First-principles data

DFT-r2SCAN run on trigonal Ni₂Au (P-3m1) finished: volume = 13 Å³/atom
DFT-PBEsol run on Pt2Ni3Si4 (P3m1) finished: energy of formation = -0.4 eV/atom
DFT-PBEsol run on MgCd3Te4 (I-42m) finished: hole mass (harmonic mean over directions) = 0.214 m_e
DFT-r2SCAN run on Nb5Si3 (I4/mcm), +1.5% uniaxial strain along [100] finished: lattice constant c = 11.83 Å, density = 7.015 g/cm³, mean distance to the nearest neighbour = 2.570 Å, shortest distance from Si to its first shell of neighbours = 2.410 Å, longest distance from Si to its first shell of neighbours = 2.958 Å, mean transverse strain = -0.332 %; vs observed: unstrained Nb5Si3 (α, I4/mcm): density 7.13 g/cm³ (X-ray); unstrained Nb5Si3 (β, W5Si3 type, I4/mcm): a = 10.026, c = 5.072 Å
DFT-PBEsol run on orthorhombic NbV₅ (Cmmm), -1.5% biaxial strain in the (001) plane, other dimensions held finished: calculated band gap = 0.0 eV
MGGAC run on C10H6Cl2N2S2 (P-1), at 1 GPa finished: mean electron mass = 1.04 m_e
DFT-r2SCAN run on phenacite-type Ge₃N₄ (remark: doubtful) finished: hole mass (harmonic mean over directions) = 5.664 m_e
DFT-HSE06 run on tetragonal SnC (P-4m2) finished: density of states within about 0.2 eV of the Fermi level = 0.245 states/eV per atom
mBJ run on rhombohedral CrVF₆ (R-3) finished: largest spin moment on one atom = 2.777 μB
TM run on monoclinic Mg₂PbZnSe₄ (Pm) finished: median energy of the optical transitions = 4.692 eV
DFT-PBEsol run on monoclinic Ti₂V₆C₄AsP₃ (Cm) finished: density of states within about 0.4 eV of the Fermi level = 0.404 states/eV per atom
DFT (LDA) run on monoclinic C₂₂H₁₄N₂ (P2₁/c), at 4 GPa finished: hole mass (harmonic mean over directions) = 1.651 m_e
DFT-r2SCAN run on orthorhombic HfTi₅Ga₂O₂ (Amm2) (remark: doubtful) finished: mean distance from the Hf site to its 2 nearest neighbours = 2.206 Å
DFT-HSE06 run on orthorhombic BeZnSeTe (P222₁) finished: density = 5.140 g/cm³, mean distance to the nearest neighbour = 2.383 Å
WC run on trigonal AgCoCu₂Al₆ (P3m1) (remark: doubtful: it includes the strain energy of another functional's geometry) finished: energy of formation = -0.3 eV/atom
DFT-HSE06 run on La6P2SbAs3 (Cm), on the lattice of Y6P2SbAs3 finished: density of states within about 0.4 eV of the Fermi level = 0.137 states/eV per atom
MACE-MPA-0 (machine-learned potential) run on SrAuAl (Pnma) finished: volume = 24 Å³/atom
r²SCAN+rVV10 run on orthorhombic Nb₃VCr₂Co₂ (Pmm2) finished: volume = 14 Å³/atom
DFT-r2SCAN run on tetragonal Ce₂Pt₄ZnSn₃ (P-4m2) finished: net moment = 0.2 μB/atom
DFT-HSE06 run on trigonal MgHg₄Zn₃Se₈ (P3m1) finished: volume = 27 Å³/atom
rMS-RPBEl run on tetragonal TiPtGe (P4/nmm), +2.25% biaxial strain in the (001) plane finished: volume = 19 Å³/atom
MACE-MPA-0 (machine-learned potential) run on tetragonal CoPt₆In (P4/mmm), +0.5% biaxial strain in the (001) plane (remark: not the ground state) finished: volume = 16 Å³/atom
DFT-PBEsol run on cubic Zn₂Gd (Fd-3m) (remark: not the ground state) finished: net moment = 2.4 μB/atom
r²SCAN-L run on monoclinic Pd₅Ag (C2/m), -1% biaxial strain in the (001) plane finished: density of states within about 0.2 eV of the Fermi level = 1.653 states/eV per atom